Calculated properties

With GGA-PBEsol, we obtain for Zn2Cd2SeS3 (P1) a hole mass (harmonic mean over directions) of 0.335 m_e, a shear modulus (Hill average) of 22.60 GPa, a Young's modulus (Hill average) of 60.43 GPa, a Poisson's ratio (Hill average) of 0.337 and a longitudinal speed of sound in a polycrystal of 4.266 km/s. With HSE, we obtain for cubic barium aluminum niobate (#225) (remark: doubtful) a hole mass (harmonic mean over directions) of 1.201 m_e. Calculations on tetragonal Br2Ca3ClSb (#123) with r²SCAN yield a hole mass (harmonic mean over directions) of 0.382 m_e, a highest zone-centre vibration of the computed cell of 242.7 cm⁻¹ and an energy of mixing from Ca3SbBr3 and Ca3SbCl3 in the Pm-3m structure of 2.630 meV/atom. Calculations on tetragonal ordered CuBr0.5I0.5 (#101) with TASK yield a hole mass (harmonic mean over directions) of 0.940 m_e.